amorphous silicon oxycarbide with 9% C and no H (modelled as Si42C10O64), reaction Si-O + H2O → Si-OH + H-O of one molecule with one Si-O bond, at one 1.63 Å bond picked as typical, with the attacked Si bonded to 4 O, and the leaving O to 2 Si at an angle of 134° to the bond | r²SCAN+rVV10 (remark: this method missed its lab check on reaction energies; the glass is a bond-switching model; the attacked bond doesn't fully break) | reaction free energy (25 °C, 1 bar of each gas): 1.12 eV | reaction free energy (400 °C, 1 bar of each gas): 1.74 eV | reaction free energy (900 °C, 1 bar of each gas): 2.52 eV